First-principles data

According to PBEsol, Ag2GeSbS4 in Pmn21 has a formation energy of -0.2 eV per atom.